Simulation summary

With r²SCAN, we obtain for W5Si3 (space group I4/mcm) a root-mean-square Fermi speed ⟨v_F²⟩^(1/2) of 4.02 10⁵ m/s.
Calculations on orthorhombic zirconium copper germanide ZrCuGe (space group Pnma, orthorhombic) with r²SCAN yield a root-mean-square Fermi speed ⟨v_F²⟩^(1/2) of 3.91 10⁵ m/s.
Calculations on rhombohedral cesium rhodium lead sulfide CsRh3PbS2 (space group R-3m, rhombohedral) with r²SCAN yield a root-mean-square Fermi speed ⟨v_F²⟩^(1/2) of 2.11 10⁵ m/s and an intermediate-to-minimum plasma frequency ratio of 5.1.
With r²SCAN, we obtain for tetragonal tungsten phosphide W3P (space group I-42m, tetragonal) a root-mean-square Fermi speed ⟨v_F²⟩^(1/2) of 2.81 10⁵ m/s.
Calculations on orthorhombic yttrium zirconium nickel germanide YZrNi2Ge4 (space group Immm, orthorhombic) with r²SCAN yield a root-mean-square Fermi speed ⟨v_F²⟩^(1/2) of 4.43 10⁵ m/s and an anisotropy ratio of the plasma frequency (max/min) of 1.46.
Calculations on tetragonal intermetallic Th2In (space group I4/mcm, tetragonal) with r²SCAN yield a root-mean-square Fermi speed ⟨v_F²⟩^(1/2) of 4.15 10⁵ m/s.
Calculations on tetragonal intermetallic Ti7Ru4Cu4 (space group I4/mmm, tetragonal) with r²SCAN yield a root-mean-square Fermi speed ⟨v_F²⟩^(1/2) of 3.59 10⁵ m/s and an intermediate-to-minimum plasma frequency ratio of 4.1.
With r²SCAN, we obtain for hexagonal intermetallic FeRu3 (space group P6_3/mmc, hexagonal) a root-mean-square Fermi speed ⟨v_F²⟩^(1/2) of 4.59 10⁵ m/s.
Calculations on cubic titanium oxide TiO (space group Pm-3m, cubic) with r²SCAN yield a root-mean-square Fermi speed ⟨v_F²⟩^(1/2) of 3.34 10⁵ m/s.
With r²SCAN, we obtain for cubic lithium tin antimonide Li2SnSb (space group Fm-3m, cubic) a root-mean-square Fermi speed ⟨v_F²⟩^(1/2) of 14.06 10⁵ m/s.
With r²SCAN, we obtain for tetragonal intermetallic Ti5Ru4Cu4 (space group I4/mmm, tetragonal) a root-mean-square Fermi speed ⟨v_F²⟩^(1/2) of 3.83 10⁵ m/s and an intermediate-to-minimum plasma frequency ratio of 3.6.
With r²SCAN, we obtain for Sc5Si3 (space group P63/mcm) a root-mean-square Fermi speed ⟨v_F²⟩^(1/2) of 1.99 10⁵ m/s.
Calculations on VMn2B4 (space group Immm) with r²SCAN yield a root-mean-square Fermi speed ⟨v_F²⟩^(1/2) of 4.40 10⁵ m/s and a difference in squared plasma frequency (majority spin minus minority spin) of -0.9 eV².
Calculations on Na9Sn4 (space group P63/mmc) with r²SCAN yield a root-mean-square Fermi speed ⟨v_F²⟩^(1/2) of 5.17 10⁵ m/s and an intermediate-to-minimum plasma frequency ratio of 2.3.
With r²SCAN, we obtain for ScFeGa4Si (space group P4/mmm) a root-mean-square Fermi speed ⟨v_F²⟩^(1/2) of 5.18 10⁵ m/s.
With r²SCAN, we obtain for tetragonal TiGeSb (space group P4/nmm, tetragonal) a root-mean-square Fermi speed ⟨v_F²⟩^(1/2) of 5.38 10⁵ m/s and an anisotropy ratio of the plasma frequency (max/min) of 1.99.